DFT results

Ti2CoCu (space group I4/mmm, no. 139) by DFT-r2SCAN (remark: doubtful) → atomic volume 13.7 Å3/atom